{"compound": "titanium disilicide (TiSi2)", "space_group": "Fddd, no. 70", "system": "self-supporting film (orientation (001), thickness 0.64 nm), axes chosen so that a < b < c, 3-atomic-layer slab, ordered oxygen overlayer on the upper surface, coverage 5.1 atoms nm⁻², 300 K, current in the [1-10] direction", "method": "r2SCAN", "remark": "not checked against measurements", "ballistic conductance per width [G₀/nm]": 2.55, "ballistic conductance per cross-sectional area [×10¹⁵ S/m²]": 0.309, "ratio to the bulk's ballistic conductance per area": 0.497, "ratio to the bulk's conductivity (at the same constant relaxation time)": 0.199, "ratio to the clean film's ballistic conductance (along the same crystal direction)": 0.623}
{"compound": "nickel monoaluminide (NiAl)", "space_group": "Pm-3m, no. 221", "system": "self-supporting film (orientation (110), thickness 1.21 nm), slab of 6 atomic layers, ordered H adlayer (8.6 atoms/nm²) on the top surface, 300 K, transport along [1-10]", "method": "r2SCAN", "remark": "not checked against measurements", "ballistic conductance per width [G₀/nm]": 11.1, "ballistic conductance per cross-sectional area [×10¹⁵ S/m²]": 0.710, "ratio to the bulk's ballistic conductance per area": 0.691, "ratio to the bulk's conductivity (at the same constant relaxation time)": 0.552, "ratio to the clean film's ballistic conductance (along the same crystal direction)": 0.812}